Calculated properties

cubic double perovskite Ba₂BiO₆Y by r2SCAN+rVV10 → formation energy -2.7 eV/atom
AuCd₁₅O₈Te₈ [P1] by r²SCAN → formation energy -0.7 eV/atom
ScNi5 [P6/mmm] by r²SCAN → formation energy -0.3 eV/atom
GeLaRh [P4/nmm], spin polarization neglected by r2SCAN+rVV10 → formation energy -0.9 eV/atom
BeCo₂Si [P4/mmm] by r²SCAN → formation energy -0.4 eV/atom
CF₂N₂Sr₂ [Cmce] by r2SCAN+rVV10 → formation energy -2.4 eV/atom
Fe₇O₁₂Zn₂ [I4₁/amd] by r2SCAN+U → formation energy -1.7 eV/atom
TaPdGa [P63/mmc], no spin by r²SCAN → formation energy -0.4 eV/atom
HoIr₂Zr₃ [Pmc2₁] by r²SCAN → formation energy -0.8 eV/atom
NbSe₄ [P4/mcc] by r2SCAN+rVV10 → formation energy -0.6 eV/atom
Ag16Sn7MoTe16Se8 [Pm], no spin by r2SCAN+rVV10 → formation energy -0.1 eV/atom
Ag₈Ge₄Hg₃MoO₁₆ [C2] by r²SCAN → formation energy -0.9 eV/atom